Simulation summary

formula  case  theory  remark  result
C-type scandium(III) oxide  arsenic at the oxygen position  HSE06  a further charge may be stable; not checked against measurements  highest thermodynamically stable charge state 5 e; lowest stable defect charge state -1 e
surface-bound WBr5 on silicon-terminated tetragonal WSi2(112)  -  detailed balance with unit sticking on r2SCAN+rVV10//rev-vdW-DF2  the same calculation in rev-vdW-DF2 missed its lab check on binding energies  log₁₀ of the desorption rate coefficient in s⁻¹ at 200 °C -20.8; log₁₀ of the desorption rate coefficient in s⁻¹ at 300 °C -14.1; log₁₀ of the desorption rate coefficient in s⁻¹ at 400 °C -9.3
beta-silicon nitride  pair made of magnesium at the silicon position and hydrogen at an interstitial site, charge -1, C1 symmetry, local vibrational mode: the 3rd highest of 3 found about its light atoms, mostly of atoms other than the defect's H, in a phonon gap  r2SCAN  its lab check passed, but had no case like this; further local modes may be missing; may lie within the host's longitudinal optical band  harmonic wavenumber 767 cm-1; harmonic vibrational frequency with one ¹⁴N atom 1.04 Å from the defect's H replaced by ¹⁵N 755 cm-1
HCl on clean anatase TiO2(001)  not dissociated, surface concentration 0.78E14 cm-2  r2SCAN+rVV10  the real surface's reconstruction is left out; at best metastable, as a reacted form is lower in r2SCAN+rVV10; a bond of the surface opens  shortest bond from adsorbate Cl to surface Ti 2.62 Å; maximum change in Cl–H bond length upon adsorption 0.014 Å